Calculated properties

ordered Hg₀.₅Mg₀.₅Te [R3m], neutral mercury on the tellurium site (Hg_{Te}) (next to 1 Hg and 3 Mg), 28-atom supercell, referenced to the pure elements by LAK (remark: doubtful: it includes the strain energy of another functional's geometry) -> defect formation enthalpy ΔHf 2.08 eV
intermetallic La₆PtZn₅ [C2/m], neutral zinc vacancy (V_{Zn}) (next to 8 La, 2 Pt and 4 Zn), 36-atom supercell, referenced to the pure elements by r²SCAN+D3(BJ) -> defect formation enthalpy ΔHf 0.96 eV
LaPt3Sn [P4mm], neutral La interstitial, 30-atom cell, from the pure elements by DFT-PBEsol -> defect formation enthalpy ΔHf -0.67 eV
Mg3WPt12 [P4/mmm], neutral Pt vacancy (site 2 of 5), 32-atom cell, from the pure elements by r²SCAN+SOC -> defect formation enthalpy ΔHf 1.56 eV
zirconium tantalum nitride (Zr₄TaN₄) [I4/m], neutral zirconium vacancy (V_{Zr}), 36-atom supercell, referenced to the pure elements by r²SCAN+SOC (remark: doubtful: it includes the strain energy of another functional's geometry) -> defect formation enthalpy ΔHf 3.66 eV
VTe2 [P-6m2], neutral V vacancy (site 3 of 3), 36-atom cell, Te-rich by MACE-MPA-0 (machine-learned potential) (remark: doubtful: it includes the strain energy of another functional's geometry) -> defect formation enthalpy ΔHf 0.81 eV
ScGeSbSe₄ [R3m], neutral selenium vacancy (V_{Se}) (next to 3 Sc), 28-atom supercell, referenced to the pure elements by DFT (LDA) (remark: doubtful: it includes the strain energy of another functional's geometry) -> defect formation enthalpy ΔHf 3.89 eV
intermetallic TiRhPdCu [Pmmm], neutral titanium on the copper site (Ti_{Cu}), 32-atom supercell, referenced to the pure elements by AM05 (remark: doubtful: it includes the strain energy of another functional's geometry) -> defect formation enthalpy ΔHf 0.17 eV